Calculated properties

At the r2SCAN level, ZrPd₂Al₅ [I4/mmm] shows a shear modulus of 83.5 GPa, a Young's modulus of 206 GPa, a Poisson ratio of 0.24, a density of 5.78 g/cm³, a hydrostatic bulk modulus of 130 GPa and a universal anisotropy index of 0.07.